compound; theory; remark; total magnetic moment per atom [μ_B/atom]
spinel CdCr2O4; r2SCANh; in its own antiferromagnetic order; 0.00